First-principles data

At the r²SCAN+rVV10 level, Fm-3m SrO (100) on top of P41212 MgAs4 (100) shows a W_sep of 0.656 J m⁻², a d_min (film–substrate) of 1.93 angstrom and an interfacial dipole of -1.94 eV.
According to r²SCAN+rVV10, Fm-3m Li2S(110) on F-43m CuBr(110) has a W_sep of 0.903 J m⁻², a d_min (film–substrate) of 2.20 angstrom and an interfacial dipole of -0.975 eV.
According to r²SCAN+rVV10, Cmce LaOS (201) on top of F-43m InP (100) has a W_sep of 0.870 J m⁻², a d_min (film–substrate) of 2.12 angstrom and an interfacial dipole of -0.837 eV.
According to r²SCAN+rVV10, Fm-3m LiF (100) on top of Pm-3m BaZrO3 (100) has a W_sep of 0.651 J m⁻², a d_min (film–substrate) of 2.14 angstrom and an interfacial dipole of -0.507 eV.
According to r²SCAN+rVV10, Im-3m Ta (110) on top of Fd-3m Ge (110) (remark: this method failed a lab check: work of separation) has a W_sep of 3.29 J m⁻².
At the r²SCAN+rVV10 level, Fm-3m CsH (100) on top of Pcca BiGaO3 (100) shows a W_sep of 0.735 J m⁻², a d_min (film–substrate) of 1.91 angstrom and an interfacial dipole of -1.10 eV.
At the r²SCAN+rVV10 level, Fm-3m TaN(100) on Pnma AlO2H(100) (remark: this method failed a lab check: work of separation) shows a W_sep of 0.462 J m⁻².
According to r²SCAN+rVV10, Fm-3m BaF2 (110) on top of Imma SiB3 (010) has a W_sep of 0.921 J m⁻², a d_min (film–substrate) of 1.82 angstrom and an interfacial dipole of -2.79 eV.
According to r²SCAN+rVV10, Fm-3m CaO (100) on top of P-3m1 BaMg2Bi2 (0001), coincidence cell 2 has a W_sep of 0.707 J m⁻², a d_min (film–substrate) of 2.02 angstrom and an interfacial dipole of -1.57 eV.
At the r²SCAN+rVV10 level, P63mc ZnO (11-20) on top of P4/nmm SnO (001) shows a W_sep of 0.759 J m⁻², a d_min (film–substrate) of 2.74 angstrom and an interfacial dipole of 1.16 eV.
According to r²SCAN+rVV10, Fm-3m KF(100) on P63/mmc MoS2(0001) has a W_sep of 0.255 J m⁻², a d_min (film–substrate) of 3.38 angstrom and an interfacial dipole of -0.326 eV.
At the r²SCAN+rVV10 level, Fm-3m NaF (100) on top of Ia-3 Lu2O3 (100) shows a W_sep of 1.19 J m⁻², a d_min (film–substrate) of 2.13 angstrom and an interfacial dipole of -0.930 eV.
According to r²SCAN+rVV10, Fm-3m ScB12 (100) on top of Cmc21 K2Se3 (010) (remark: this method failed a lab check: work of separation) has a W_sep of 1.48 J m⁻².
According to r²SCAN+rVV10, P63/mmc Ti (10-11) on top of Fd-3m ZnRh2O4 (111) (remark: this method failed a lab check: work of separation) has a W_sep of 5.20 J m⁻².
At the r²SCAN+rVV10 level, P63/mmc Tm (10-10) on top of Pm-3m ScF3 (100) (remark: this method failed a lab check: work of separation) shows a W_sep of 1.27 J m⁻².
According to r²SCAN+rVV10, F-43m AlP (110) on top of R-3c LaAlO3 (10-14) has a W_sep of 2.10 J m⁻², a d_min (film–substrate) of 1.82 angstrom and an interfacial dipole of 2.00 eV.
According to r²SCAN+rVV10, Cmcm TlI (010) on top of Pm-3m BaSnO3 (110) has a W_sep of 0.792 J m⁻², a d_min (film–substrate) of 2.60 angstrom and an interfacial dipole of -0.364 eV.
At the r²SCAN+rVV10 level, P63/mmc Ti2AlC (0001) on top of P63mc AlN (0001)A (remark: this method failed a lab check: work of separation) shows a W_sep of 4.61 J m⁻².
At the r²SCAN+rVV10 level, F-43m CdSe(110) on P21/c SrBiO3(010), fit 2 shows a W_sep of 0.989 J m⁻², a d_min (film–substrate) of 2.20 angstrom and an interfacial dipole of 1.50 eV.
At the r²SCAN+rVV10 level, P63/mmc Co (10-10) on top of P63/mmc Re (10-11), coincidence cell 3 shows a W_sep of 5.45 J m⁻², a d_min (film–substrate) of 2.42 angstrom and a ΔΦ (film relative to the substrate) of -0.288 eV.
According to r²SCAN+rVV10, Fm-3m TaC (100) on top of Im-3m Ta (110) has a W_sep of 4.34 J m⁻², a d_min (film–substrate) of 2.15 angstrom and a ΔΦ (film relative to the substrate) of -1.21 eV.
According to r²SCAN+rVV10, Pnma NdGaO3 (110) on top of P42/mnm TiO2 (101) has a W_sep of 1.95 J m⁻², a d_min (film–substrate) of 1.89 angstrom and an interfacial dipole of -0.872 eV.
According to r²SCAN+rVV10, I41/amd HfSiO4 (100) on top of P42/mnm TiO2 (110) has a W_sep of 0.747 J m⁻², a d_min (film–substrate) of 2.09 angstrom and an interfacial dipole of -0.490 eV.
At the r²SCAN+rVV10 level, P21/c As2Se3 (010) on top of Imma Zn2SnO4 (010) [spinel (110)] shows a W_sep of 0.682 J m⁻², a d_min (film–substrate) of 1.83 angstrom and an interfacial dipole of 0.214 eV.
At the r²SCAN+rVV10 level, Fm-3m NaF(100) on P21/c La2SiO5(100), fit 2 shows a W_sep of 0.761 J m⁻², a d_min (film–substrate) of 2.32 angstrom and an interfacial dipole of -0.0468 eV.
According to r²SCAN+rVV10, R32 Ni3Se2 (10-11) on top of Pnma MoO3 (100) (remark: this method failed a lab check: work of separation) has a W_sep of 0.576 J m⁻².
At the r²SCAN+rVV10 level, P63mc CdBr2 (0001) [4H polytype] on top of P-3m1 TiS2 (0001) shows a W_sep of 0.222 J m⁻², a d_min (film–substrate) of 3.46 angstrom and an interfacial dipole of -0.154 eV.
At the r²SCAN+rVV10 level, Pnma TiB (001) on top of F-43m AlSb (100) (remark: this method failed a lab check: work of separation) shows a W_sep of 2.73 J m⁻².
According to r²SCAN+rVV10, I4/mmm In(001) on Cmce LaOS(111) (remark: this method failed a lab check: work of separation) has a W_sep of 0.667 J m⁻².
According to r²SCAN+rVV10, Fm-3m KCl(100) on F-43m GaSb(110), fit 2 has a W_sep of 0.154 J m⁻², a d_min (film–substrate) of 3.66 angstrom and an interfacial dipole of -0.266 eV.
At the r²SCAN+rVV10 level, Fd-3m Ge (100) on top of Pm-3m BaSnO3 (100) shows a W_sep of 1.86 J m⁻², a d_min (film–substrate) of 1.95 angstrom and an interfacial dipole of 0.513 eV.
At the r²SCAN+rVV10 level, Im-3m Cs (100) on top of Fm-3m Pt (100) shows a W_sep of 1.78 J m⁻², a d_min (film–substrate) of 3.05 angstrom and a ΔΦ (film relative to the substrate) of -3.79 eV.